Calculated properties

Ge4SSe3 [Pmc21], sheet, 1 layer
functional: rev-vdW-DF2
cleavage energy: 0.49 J/m^2

tetragonal ordered Hf0.25Zr0.25Ti0.5O2 [I-4, tetragonal]
functional: MACE-MPA-0 (machine-learned potential)
volume: 11.0 A^3/atom

orthorhombic KCsS3 [Cmc21, orthorhombic]
functional: PBEsol+D3
electron effective mass m*: 0.65 m₀

ordered Hf0.25Zr0.5Ti0.25S2, 2D slab
functional: PBEsol
mixing energy relative to isostructural Hf3TiS8 and Zr3TiS8 sheets: 0.099 meV per atom